Simulation summary

DD-r2SCAN predicts that the point defect Ta_Ga in CuAu-I ordered GaInAs2 (space group P-4m2) (an ordered alloy, in its lowest form at each charge) (remark: not checked against measurements) has a relaxation volume (charge state +1, electron reservoir at the VBM) of 8.2 Å³, a relaxation volume of the defect with charge +1, electron chemical potential at the CBM of 24.1 Å³, a gradient of formation energy against tensile biaxial strain, (001) plane, charge +1, p-type limit (EF at VBM) of -95 meV/% and a change in formation energy per unit tensile strain under uniaxial stress along [100] of the tetragonal cell, charge state +1, Fermi level at the valence band maximum of -47 meV/%. r²SCAN predicts that the rearranged defect that began as H on Al's site in CuAl (space group C2/m) (begun on the 4i Al site whose nearest neighbor is Cu at 2.50 Å, cell with β = 125°) (remark: a host atom left its site as it relaxed) has a relaxation volume V_rel calculated with a supercell of 240 lattice sites of -3.8 Å³, a shortest defect–Cu distance of 1.70 Å and a displacement of the H defect atom from its original site of 1.32 Å. DD-r2SCAN predicts that the (Ga_Si + C_O) complex in low quartz (silica) (in its lowest form at each charge) (remark: the pair may not be bound; depends on the cell's size; not checked against measurements) has a relaxation volume (charge state -2, electron reservoir at the VBM) of 0.6 Å³ and a relaxation volume of the defect with charge -2, electron chemical potential at the CBM of -40.7 Å³. HSE predicts that the (Mg_Al + Ge_Al) complex in α-alumina (space group R-3c) (in its lowest form at each charge) (remark: not checked against measurements) has a relaxation volume (charge state +1, electron reservoir at the VBM) of 6.8 Å³ and a relaxation volume of the defect with charge +1, electron chemical potential at the CBM of 15.0 Å³. r²SCAN predicts that Al migration by the vacancy mechanism in ScAl (space group Pm-3m) (self-diffusion) has a ground-state relaxation volume of -3.4 Å³ and a defect relaxation volume in the saddle-point configuration of 8.5 Å³. r²SCAN gives the point defect W_Nb in bcc niobium (remark: the same calculation in PBEsol missed its lab check) a trace of the relaxation volume tensor of -2.6 Å³, a rate of change of formation energy with (110) in-plane biaxial tensile strain of 13 meV/% and a slope of defect formation energy vs. axial tensile strain, uniaxial stress in the [100] direction of 8 meV/%. DD-r2SCAN predicts that the (C_Si + Al_Si) complex in beta-silicon carbide (in its lowest form at each charge) (remark: not checked against measurements) has a relaxation volume (charge state +1, electron reservoir at the VBM) of -2.7 Å³, a relaxation volume of the defect with charge +1, electron chemical potential at the CBM of -3.0 Å³, a biaxial strain coefficient of the defect formation energy ((001) plane, tensile positive), lowest value over all orientations, charge state +1, Fermi energy at the valence-band edge of 47 meV/%, an upper bound over defect orientations of the formation energy change per unit tensile biaxial strain in the (001) plane, charge +1, Fermi level at VBM of 63 meV/%, a minimum ∂E_form/∂ε over orientations, uniaxial tension along [110] with lateral relaxation, charge state +1, Fermi level at Ev of -8 meV/% and a maximum strain derivative of the defect formation energy over orientations, uniaxial tension along [110], charge state +1, Fermi level at the VBM of 58 meV/%. HSE predicts that the point defect In_i in C-type yttrium oxide (in the lowest form on its migration path) (remark: not checked against measurements) has a relaxation volume (charge state +3, electron reservoir at the VBM) of 11.5 Å³ and a relaxation volume of the defect with charge +3, electron chemical potential at the CBM of 25.5 Å³. r²SCAN predicts that interstitial Ni in anatase TiO2 (space group I41/amd) (in the lowest form on its migration path) (remark: a rival form or path lies close; not checked against measurements) has a relaxation volume (charge state +2, electron reservoir at the VBM) of 6.8 Å³ and a relaxation volume of the defect with charge +2, electron chemical potential at the CBM of 5.7 Å³. HSE gives the (O_i + Au_Si) complex in c-silicon (in its lowest form at each charge) a relaxation volume (charge state -1, electron reservoir at the VBM) of 13.1 Å³, a relaxation volume of the defect with charge -1, electron chemical potential at the CBM of 16.0 Å³, a biaxial strain coefficient of the defect formation energy ((001) plane, tensile positive), lowest value over all orientations, charge state -1, Fermi energy at the valence-band edge of -141 meV/%, an upper bound over defect orientations of the formation energy change per unit tensile biaxial strain in the (001) plane, charge -1, Fermi level at VBM of -22 meV/%, a minimum ∂E_form/∂ε over orientations, uniaxial tension along [110] with lateral relaxation, charge state -1, Fermi level at Ev of -130 meV/% and a maximum strain derivative of the defect formation energy over orientations, uniaxial tension along [110], charge state -1, Fermi level at the VBM of 35 meV/%. HSE gives the (Si_Zr + Nb_Zr) complex in monoclinic zirconia (space group P21/c) (in its lowest form at each charge) (remark: not checked against measurements) a relaxation volume (charge state +1, electron reservoir at the VBM) of -5.5 Å³, a relaxation volume of the defect with charge +1, electron chemical potential at the CBM of -6.0 Å³, a gradient of formation energy against tensile biaxial strain, (001) plane, charge +1, p-type limit (EF at VBM) of 168 meV/% and a slope of defect formation energy vs. tensile strain, uniaxial stress along [100], charge +1, Fermi level at the valence band edge of 30 meV/%. DD-r2SCAN predicts that the point defect Rh_Mg in rock-salt magnesium oxide (in its lowest form at each charge) (remark: not checked against measurements) has a defect relaxation volume for q = 0 of 4.0 Å³.